| formula | system | functional | remark | C_Q (e²qQ/h) of ¹¹⁵In [MHz] | η_Q |
|---|---|---|---|---|---|
| low-density a-InGaZnO₄ (ρ = 5.24 g/cm³) | In atom (with a share of the trapped electrons; neighbours O at 2.11, 2.20 and 2.37 Å; nearest metal Zn at 2.81 Å; 2.67 Å from the defect) at an O vacancy holding one H (charge -1; as H on metal; the missing O was bonded to 1 In, 1 Ga and 1 Zn; nearest metals Zn at 1.6 Å, Ga at 2.1 Å, In at 2.7 Å, In at 3.6 Å and In at 3.7 Å) | r2SCAN meta-GGA | such values missed their lab check, which had only other elements; a learned potential made the glass; metals trap two of the electrons, and in HSE06 such forms are almost never as stable as charge +1; includes a lasting rearrangement of the glass | -336 | 0.68 |